DFT results

zincblende gallium phosphide (F-43m), antisite P on the Ga sublattice, charge +1, spin 1/2, about C3v symmetry, nucleus: P with 1 P at 2.25 Å and 3 Ga at 2.39 to 2.43 Å, 3.92 Å from the atom with the most spin, mean of 3 alike by hybrid DFT (HSE06) (remark: the isotropic part lacks core polarization) -> principal ³¹P hyperfine value (smallest in size) 29.1 MHz, principal ³¹P hyperfine value (middle in size) 32.0 MHz, principal ³¹P hyperfine value (largest in size) 80.4 MHz